Computed values

## free-standing (-111) slab of monoclinic (P21/c) HfO2 with 6 cation layers, bare, doped with 1 La for Hf and 1 F for O per 44 Å² cell, dopants in the second cation layer
one-shot HSE06 on r2SCAN+rVV10 orbitals and geometries results
remark: the same calculation in r2SCAN+rVV10 missed its lab check
E_seg vs. slab center (negative favors segregation): -0.211 eV per La